| Formula | Symmetry | System | Method | Average volume per atom [Å³ per atom] |
|---|---|---|---|---|
| WNb2ReS8 | Pmm2 | (001) biaxial strain, ε = -3% | rev-vdW-DF2 | 17.4 |
| Ba2ZrPbO6 | P4/mmm | - | GGA-PBEsol | 15.2 |
| Pb6SSe5 | C2/m | - | SevenNet-l3i5 (machine-learned potential) | 29.6 |
| KLiBi2O6 | R32 | - | GGA-PBEsol | 13.6 |